[PET-OMAD-S (machine-learned potential)] Cl₆Cs₂GaTl (P4/mmm): lowest Γ-point phonon frequency excluding acoustic modes (imaginary reported as negative) = -120.9 1/cm
[PET-OMat-S (machine-learned potential)] Ti2Ru8Zn3InGa2 (I4/mmm): lowest Γ-point phonon frequency excluding acoustic modes (imaginary reported as negative) = 44.39 1/cm
[MACE-MPA-0+D3(BJ) (machine-learned potential)] C5H3ClN2O2 (P1), at 8 GPa: lowest Γ-point phonon frequency excluding acoustic modes (imaginary reported as negative) = 94.50 1/cm
[MACE-MPA-0+D3(BJ) (machine-learned potential)] NaH3NBr (P21): lowest Γ-point phonon frequency excluding acoustic modes (imaginary reported as negative) = 49.74 1/cm
[DFT-PBEsol] Al₄Ba (I4/mmm), +1.5% biaxial strain in the (001) plane: lowest Γ-point phonon frequency excluding acoustic modes (imaginary reported as negative) = 68.69 1/cm
[DFT-r2SCAN] InPaRu₂ (Fm3̄m): lowest Γ-point phonon frequency excluding acoustic modes (imaginary reported as negative) = 108.6 1/cm
[EAM (force field)] Co₆NiPt (Pmm2): lowest Γ-point phonon frequency excluding acoustic modes (imaginary reported as negative) = 75.27 1/cm
[SevenNet-0 (machine-learned potential)] Co₅MgTi₄ (P4/mmm): lowest Γ-point phonon frequency excluding acoustic modes (imaginary reported as negative) = 57.58 1/cm
[DFT-PBEsol] Pt₆Ta₇ (R3̄m): lowest Γ-point phonon frequency excluding acoustic modes (imaginary reported as negative) = 31.93 1/cm
[PET-OMAD-S (machine-learned potential)] Ca₃Pd₈Pt (R3̄m): lowest Γ-point phonon frequency excluding acoustic modes (imaginary reported as negative) = 61.95 1/cm
[PET-OMat-S (machine-learned potential)] Na₂SbScSe₄ (P2/m): lowest Γ-point phonon frequency excluding acoustic modes (imaginary reported as negative) = 64.97 1/cm
[PET-OMat-S (machine-learned potential)] FeLuSi (Pnma): lowest Γ-point phonon frequency excluding acoustic modes (imaginary reported as negative) = 89.98 1/cm
[DFT-r2SCAN] beta-Mn₂O₇V₂: lowest Γ-point phonon frequency excluding acoustic modes (imaginary reported as negative) = 80.06 1/cm
[DFT-PBEsol] Au₇Mo (P6̄m2): lowest Γ-point phonon frequency excluding acoustic modes (imaginary reported as negative) = 53.13 1/cm
[DFT-r2SCAN] NNi₈ (P4₂/mnm) (remark: doubtful): lowest Γ-point phonon frequency excluding acoustic modes (imaginary reported as negative) = -50.04 1/cm
[MACE-MPA-0 (machine-learned potential)] Sr2LaNbO6 (C2/m): lowest Γ-point phonon frequency excluding acoustic modes (imaginary reported as negative) = -29.88 1/cm
[MACE-MPA-0 (machine-learned potential)] Fe₅Mo (P6̄2m): lowest Γ-point phonon frequency excluding acoustic modes (imaginary reported as negative) = 62.26 1/cm
[PET-MAD-S 1.6 (machine-learned potential)] Nb₃Zn₂ (I4/mmm): lowest Γ-point phonon frequency excluding acoustic modes (imaginary reported as negative) = 67.27 1/cm
[DFT-PBEsol] AuLaO₂ (P2/c): lowest Γ-point phonon frequency excluding acoustic modes (imaginary reported as negative) = 23.80 1/cm
[DFT-PBEsol] IrPdSi₂ (P4mm): lowest Γ-point phonon frequency excluding acoustic modes (imaginary reported as negative) = 124.2 1/cm, reflectivity at 589 nm = 46.30 %, refractive index at a wavelength of 589 nm = 3.969, extinction coefficient κ (λ = 589 nm) = 2.208, refractive index at a wavelength of 193 nm = 2.154, extinction coefficient κ (λ = 193 nm) = 2.225
[PET-OMat-S (machine-learned potential)] NY₂Zn (Cmcm): lowest Γ-point phonon frequency excluding acoustic modes (imaginary reported as negative) = 71.31 1/cm
[SevenNet-0+D3(BJ) (machine-learned potential)] Ge₃HfO₁₄Y₄ (R3̄m): lowest Γ-point phonon frequency excluding acoustic modes (imaginary reported as negative) = 32.39 1/cm
[MACE-MPA-0 (machine-learned potential)] Hg₃Se₃SnTe (Amm2): lowest Γ-point phonon frequency excluding acoustic modes (imaginary reported as negative) = -68.93 1/cm
[DFT-PBEsol] CoMnZn₂ (I4/mmm): lowest Γ-point phonon frequency excluding acoustic modes (imaginary reported as negative) = 180.5 1/cm
[SevenNet-0 (machine-learned potential)] Co₁₀TaTi (Pmmm): lowest Γ-point phonon frequency excluding acoustic modes (imaginary reported as negative) = 91.49 1/cm
[rVV10] C₂₁H₁₂OS₂ (P2/c): lowest Γ-point phonon frequency excluding acoustic modes (imaginary reported as negative) = 30.67 1/cm
[r2SCAN+D3(BJ)] La2CCl2 (P-3m1): lowest Γ-point phonon frequency excluding acoustic modes (imaginary reported as negative) = -97.57 1/cm
[DFT-PBEsol] As₂GeSn (I4̄2d): lowest Γ-point phonon frequency excluding acoustic modes (imaginary reported as negative) = 31.79 1/cm
[MACE-MPA-0 (machine-learned potential)] MoRu₄Ti₅ (P4/mmm): lowest Γ-point phonon frequency excluding acoustic modes (imaginary reported as negative) = 60.51 1/cm
[EAM (force field)] Al₂Co₂Ni (R3m): lowest Γ-point phonon frequency excluding acoustic modes (imaginary reported as negative) = 149.1 1/cm
[MACE-MPA-0 (machine-learned potential)] As₄LaSc₃Se₄ (Pm): lowest Γ-point phonon frequency excluding acoustic modes (imaginary reported as negative) = 70.78 1/cm
[PET-MAD-S 1.6 (machine-learned potential)] Ga₃In₂P₄Sb (Cm): lowest Γ-point phonon frequency excluding acoustic modes (imaginary reported as negative) = 56.01 1/cm